- fragmentation of adsorbed RuCl(CO) into RuCl and CO adspecies on Al-terminated RuAl(100): optB88-vdW//rev-vdW-DF2 (remark: this method puts whole depositions too far uphill) reaction energy (each species adsorbed separately) 1.16 eV
- magnesium cluster (n = 4) on a bare TaN(100) substrate in the distorted cubic phase, most stable configuration found, no reaction with the surface: GGA-PBEsol (remark: the same calculation in r2SCAN+rVV10 missed its lab check; a larger cell may hold a lower, longer shape; a soft, vacancy-free slab, unlike the real crystal) binding energy per atom against isolated adatoms (positive if bound) 0.40 eV, energy to detach one atom as an isolated adatom 0.44 eV, energy per atom relative to the bulk metal 0.07 eV, binding energy per atom against free atoms (positive if bound) 1.64 eV, energy to split into adsorbed clusters of 2 and 2 atoms 0.51 eV
- Mo(110) (clean surface), reaction MoO2Cl2 → MoO2Cl* + Cl* at a full inhibitor layer of 1,2,4-triazole (bound by triazole → C2H3N3*; 2.6 per nm²), supercell area of 1.54 nm²: r2SCAN+rVV10 Bader charge of the reacting Cl atom at the transition state -0.64 e
- Cu (space group Fm3̄m), A-type step on the (111) surface, unreconstructed, monatomic height: GGA-PBEsol (remark: the same calculation in r2SCAN+rVV10 missed its lab check; not resolved from 1) ratio of step energies (this one's per length to that of the B step (close-packed, with a triangular microfacet)) 1.05
- a-SiO₂ (4.1 F/nm²): HSE06 ΔSCF on r2SCAN+rVV10 geometries (remark: its lab check passed, but had no case like this; one small patch, and a learned potential made the glass; the surface is metastable, as it has a lower form) core-level Si 2p3/2 binding energy (interior line, about 5 Å deep, from the vacuum level, calibrated to one measured line) 109.57 eV, core-level O 1s binding energy (interior line, about 5 Å deep, from the vacuum level, calibrated to one measured line) 538.80 eV
- Si, interstitial Hf atom (Hfᵢ), spin magnetic moments of 2 and 3 μB in charge states +2 and +1, respectively: HSE (remark: the spin is unsure; such barriers missed their lab check, and real ones can be far lower) Marcus capture barrier (electron capture at charge +2) 1.68 eV, Marcus capture barrier (hole capture at charge +1) 0.23 eV
- Sn-doped 3C-SiC (F-43m, 4.5×10²⁰ cm⁻³, 0.926% of C sites substituted), without spin-orbit coupling, periodic arrangement of neutral dopant atoms, undoped bulk r2SCAN cell dimensions: LAK on r2SCAN geometries (remark: not checked against measurements) shift on doping of the lowest level into which the conduction band edge splits -0.126 eV, spectral weight of the lowest level into which the conduction band edge splits 32 %, shift on doping of the second-lowest level into which the conduction band edge splits 0.028 eV, spectral weight of the second-lowest level into which the conduction band edge splits 66 %
- aqueous-phase Si–C bond cleavage by H2O in Si(OH)F₂-CH₂SiH₃ (SiC or SiCO cluster model), microsolvated by 3 additional waters, in pure water, associative channel, not the lowest located: DLPNO-CCSD(T)/CBS//B3LYP-D4 plus ωB97M-V/SMD solvation (remark: this method missed its lab check) Gibbs energy barrier at 25 °C (largest rise from the reactants or any minimum reached first) 175.8 kJ/mol
- a-InGaZnO₄, In atom (bonded to 6 O; to 5 O without the defect; 2.73 Å from the defect) at an O vacancy holding two H (charge 0; as one H on metal and a hydroxyl; the missing O was bonded to 3 In; nearest metals In at 2.0 Å, In at 2.1 Å, In at 2.3 Å, Zn at 3.0 Å and Zn at 3.2 Å): LAK on r2SCAN geometries (remark: such values missed their lab check, which had only other elements; a learned potential made the glass; it may ionize in a larger cell; includes a lasting rearrangement of the glass) quadrupole coupling C_Q of ¹¹⁵In 302 MHz
- (0001) surface of β-Si₃N₄ covered by 6.0 NH₂ and 6.0 NH per nm², reaction N-H* + BCl3 → N-BCl2* + HCl (first ligand exchange), surface supercell of 1.50 nm²: transition-state theory on r2SCAN+rVV10 (remark: this method missed its lab check on barriers; the saddle may be that of another motion) log10 of the rate constant of crossing the barrier in s⁻¹ (from the adsorbed state, 100 °C) 0.9, log10 of the rate constant of crossing the barrier in s⁻¹ (from the adsorbed state, 200 °C) 3.4, log10 of the rate constant of crossing the barrier in s⁻¹ (from the adsorbed state, 300 °C) 5.1, log10 of the rate constant of crossing the barrier in s⁻¹ (from the adsorbed state, 400 °C) 6.3
- bare W(110), reaction Mo(NtBu)2(NMe2)2 → Mo(NtBu)2(NMe2)* + NMe2* (Mo(NtBu)2(NMe2)2 = bis(tert-butylimido)bis(dimethylamido)molybdenum) at a full inhibitor layer of bis(dimethylamino)dimethylsilane (bound by SiMe2(NMe2)2 → SiC4H12N* + C2H6N*; 1.3 per nm²), 1.48 nm² cell: optB88-vdW//r2SCAN+rVV10 (remark: not checked against measurements; the inhibitors move aside, over an unknown barrier) transition-state energy (relative to the separated reactants) 2.57 eV, activation barrier (from the adsorbed state) 3.55 eV, shift of the transition-state energy by the inhibitor (inhibited less uninhibited surface, each at its best site) 7.36 eV
- hydroxylated monoclinic ZrO₂(1̄11) surface (4.5 bridging OH/nm²), surface Zr atom (bonded to 6 O, and to O of the adsorbate; 1.8 Å below the adsorbate-free surface's top heavy atom) beside reacted acetylacetone (enol) (split into C5H7O2 (on Zr) and H (on O)), adsorbate coverage of 0.75 per nm²: r2SCAN ΔSCF on r2SCAN+rVV10 geometries (remark: its lab check passed, but had no case like this; other products may be lower; less sure for a transition metal in a compound) core-level Zr 3d5/2 binding-energy shift (relative to the substrate's own line) 0.12 eV, initial-state part of the Zr 3d5/2 shift (relative to the substrate's own line) 0.07 eV, final-state (screening) part of the Zr 3d5/2 shift (relative to the substrate's own line) 0.05 eV
- monoclinic HfO2 (space group P21/c), N on O's site next to interstitial Cu, in its lowest form at each charge: HSE (remark: its two charges lie on unlike sites or axes; not checked against measurements) transition level above valence band (+1/0) 2.24 eV, pressure coefficient of the transition level's height above the valence band (+1/0) 0 meV/GPa, pressure coefficient of the transition level's depth below the conduction band (+1/0) 0 meV/GPa
- H-precovered AlN(0001), reaction GeH4(g) + H* → GeH3* + H2(g) (exchange with a surface group; the molecule's H atom bonds to the surface group's H atom, and the rest of the molecule stays on the surface) at a surface Al atom, H-covered to 0.75 monolayer, 1.00 nm² periodic surface cell: ωB97M-V//r2SCAN+rVV10 (remark: not checked against measurements) adsorption energy before reaction (negative if bound) -1.00 eV, reaction energy (from the separated reactants to the separated products) -0.76 eV, reaction energy (from the separated reactants to the adsorbed products, before desorption) -1.17 eV, desorption energy of the gaseous product 0.42 eV
- H-decorated O vacancy near the interface of amorphous SiO₂ on amorphous InGaZnO₄ (interface model 2), 1.7 Å into the a-SiO₂ from interface 1: HSE (remark: one site in one model; includes a wider rearrangement of the stack; the passivant doesn't stay bonded at the defect; an unsure charge correction; not checked against measurements) binding energy (positive if bound) relative to interstitial H 5.0 Å into the amorphous SiO2 (Fermi level at the VBM of amorphous InGaZnO4) 1.54 eV
- gas-phase reaction GaI3 + H2S → GaI2(SH) + HI: ωB97M-V//PBE0-D3(BJ) (remark: not checked against measurements) reaction enthalpy at 298 K 33.8 kJ/mol, Gibbs energy of reaction at 298 K and 1 bar 31 kJ/mol, Gibbs energy of reaction at 500 K and 1 bar 29 kJ/mol, Gibbs energy of reaction at 700 K and 1 bar 25 kJ/mol
- gaseous SnMe3I, name: iodotrimethyltin: ωB97M-V//ωB97X-D3(BJ) (remark: not checked against measurements) vertical ionization energy 8.94 eV, adiabatic ionization energy 8.57 eV, adiabatic electron affinity 0.53 eV
- second TS of H₃PO₄-promoted hydrolytic Si–O bond scission in aqueous Si(OSiH₃)(OH)₂-OSiH₃ (a molecular model of SiO₂), 3 further explicit waters, etchant at 1 mol/L, associative path; at this point: 2 H transfers: ωB97M-V/SMD//B3LYP-D4 Si-O Wiberg bond order (bond to the leaving group) 0.49, intrinsic atomic orbital charge on the central Si 1.86 e, intrinsic atomic orbital charge on the leaving O -0.98 e
- gaseous BaF, name: barium monofluoride: binary-encounter-Bethe (BEB) theory on Hartree-Fock orbitals with an ωB97M-V threshold (remark: not checked against measurements; too low, as an outer core shell is left out) total electron-impact ionization cross section at 8 eV 3.73 Å², total electron-impact ionization cross section at 10 eV 4.90 Å², total electron-impact ionization cross section at 12 eV 5.55 Å², total electron-impact ionization cross section at 15 eV 6.12 Å², total electron-impact ionization cross section at 20 eV 6.75 Å², total electron-impact ionization cross section at 30 eV 7.04 Å²
- outward diffusion of H at the ferromagnetic Ni(111) surface, H coverage 2.1 atoms/nm², from the most stable site at 2.15–4.3 Å depth to the most stable subsurface site up to 2.15 Å deep, tunneling neglected: r2SCAN+rVV10 + harmonic transition-state theory on rescaled rev-vdW-DF2 geometries and vibrations log10 of the rate constant in s⁻¹ (200 °C) 6.8, log10 of the rate constant in s⁻¹ (300 °C) 7.9, log10 of the rate constant in s⁻¹ (400 °C) 8.6
- initially bare (110)-oriented rutile TiO₂ after replacement of 5.2 × 10¹⁴ O atoms/cm² with 2 F per atom removed, cell area 1.15 nm²: r2SCAN+rVV10 (remark: sensitive to the slab's thickness) highest occupied level of the slab's upper half (relative to vacuum) -9.14 eV, lowest unoccupied level of the slab's upper half (relative to vacuum) -6.74 eV
- hydroxylated rutile SnO2(110), with 4.7 terminal OH and 4.7 bridging OH per nm², after adsorbing 3.1 HCl per nm², cell area 1.29 nm²: r2SCAN+rVV10 (remark: sensitive to the slab's thickness) mean Bader charge before the modification (lifted surface O bonded to 1 H of the added atoms) -1.24 e, mean Bader charge after the modification (lifted surface O bonded to 1 H of the added atoms) -1.19 e
- a-In–Ga–Zn–O with cation ratio In:Ga:Zn = 4:1:1, O atom (neighbours In at 2.11 Å (which has 5 O), In at 2.12 Å (5 O), In at 2.13 Å (6 O), Zn at 2.15 Å (4 O); 2.58 Å from the defect) at an O vacancy holding one H (charge +1; as H on metal; the missing O was bonded to 3 In and 1 Zn; nearest metals Zn at 1.9 Å, In at 2.1 Å, In at 2.2 Å, In at 2.4 Å and In at 3.6 Å): HSE06 on r2SCAN geometries (remark: such values missed their lab check; a learned potential made the glass) quadrupole coupling C_Q of ¹⁷O 3.10 MHz, field-gradient asymmetry η 0.58
- non-crystalline In-Ga oxide of metal composition In:Ga = 1:1, O atom (of a hydroxyl; neighbours Ga at 2.04 Å (which has 5 O), In at 2.09 Å (6 O); H at 0.982 Å; 0.98 Å from the defect) at interstitial H (charge +1; as a hydroxyl; nearest metals In at 2.7 Å, Ga at 2.7 Å, In at 2.7 Å, Ga at 2.8 Å and In at 2.9 Å): LAK with a full core hole on r2SCAN geometries (remark: such values missed their lab check; a learned potential made the glass; includes a lasting rearrangement of the glass) shift of the onset of the O K-edge absorption (relative to the same atom without the defect) 1.27 eV, shift of the centroid of the O K-edge absorption (relative to the same atom without the defect) 0.99 eV
- wurtzite Al₀.₆₇Sc₀.₃₃N:Be (12.5% of cation sites) with compensating N vacancies (4.17% of N sites), stress-free, Al₂₆Sc₁₆Be₆N₄₆ SQS supercell, one configuration: GGA-PBEsol (remark: not checked against measurements) lattice constant a 3.280 Å, lattice constant c 4.817 Å
- a-SiOCN (11 at.% H, Si₄₀O₄₀N₁₈C₁₀H₁₄ supercell), one triplet O2 molecule, at one cell's bottleneck, in a ring of 8 Si, 1 C, 2 N and 5 O atoms, centred 2.12 Å from the nearest atom of the undisturbed glass, closest contact O to H 2.27 Å, at the transition state: r2SCAN+rVV10 (remark: the glass is a bond-switching model; the search can miss sites where the gas takes an electron or reacts) harmonic wavenumber of the guest with the glass held still (highest mode) 1630 cm-1, harmonic wavenumber of the guest with the glass held still (2nd highest mode) 190 cm-1, harmonic wavenumber of the guest with the glass held still (3rd highest mode) 180 cm-1, harmonic wavenumber of the guest with the glass held still (4th highest mode) 150 cm-1, harmonic wavenumber of the guest with the glass held still (5th highest mode) 140 cm-1
- single Pb atom on free-standing monolayer 1H-WS₂ with a V_WS3 vacancy complex (one W and three neighbouring S, cut from the upper face), adsorbed from above: r2SCAN+rVV10 (remark: this method missed its lab check) height above the sheet's mid-plane 2.44 Å
- short-circuited MIM structure (insulator: wurtzite AlN(0001), electrodes: MoSi₂(110)), 8 cation planes thick, tetragonal MoSi2 strained to fit the film, abrupt single-domain model, polarized from bottom to top, with one N moved from the film's outermost layer into the electrode at the bottom interface, one per 75 Å², neutral cell: PBEsol with a finer k-mesh on r2SCAN+rVV10 geometries (remark: not checked against measurements; an electrode reconstructed) energy to move that N into the electrode 3.17 eV
- Ta₂Si (space group I4/mcm), atomic site-swapping disorder, long-range atomic order 0.74, ordered limit 1, random limit 0: GGA-PBEsol shortest distance from Si to the nearest Si 2.23 Å, shortest distance from Si to the nearest Ta 2.44 Å, shortest distance from Ta to the nearest Ta 2.52 Å
- gaseous Si(GeH3)Cl3: PBE0-D3(BJ) dipole moment 1.58 D, HOMO energy -8.50 eV, computed HOMO-LUMO gap 7.77 eV, zero-point energy 76.7 kJ/mol, standard entropy at 298 K 384 J/(mol K), harmonic wavenumber of the strongest infrared band 591 cm-1
- Sc in place of Al paired with Sc in place of Al at the 180° domain wall on (21-30) in wurtzite AlN, an IDB* with a kink every 2½ cells, whose step moves those kinks, charge 0, defect at (0.333, 0.667, 0) and (-0.333, 0.333, 0.5) of the non-polar parent's cell, one defect per 82 Å² of wall: r2SCAN on r2SCAN+rVV10 geometries (remark: not checked against measurements) highest overall climb for the wall to pass the defect (easier direction) 1.092 eV, highest overall climb for the wall to pass the defect (harder direction) 1.092 eV, barrier for the same area of wall without the defect 1.027 eV
- the gas-phase dissociative ionization e⁻ + Mo(EtCp)(CO)(NO) → Mo(EtCp)(NO)⁺ + CO + 2 e⁻: PBE0-D3(BJ)//ωB97X-D3(BJ) (remark: not checked against measurements; the double hybrid and the other functionals disagree) thermochemical threshold energy at 0 K 8.35 eV